Simulation summary

Formula, Space group, System, Method, a-axis length [Å], Length of lattice vector c [Å], Crystal density [g/cm3], Mean NN distance [Å], Minimum first-shell coordination distance d_min of Zr [Å], Maximum first-shell Zr–neighbour separation r_max [Å]
HfZr2S3Se3, "P3m1, #156", -3% uniaxial strain along [11-20], r²SCAN+D3(BJ), 3.701, 18.14, 5.458, 2.578, 2.542, 2.701